DFT results

We ran r2SCAN on the point defect O(N) in zinc-blende BN (remark: this charge state isn't settled) and found that its minimum O–B interatomic distance in charge state 0 is 1.55 Å and its off-center displacement of O (charge state 0) is 0.19 Å.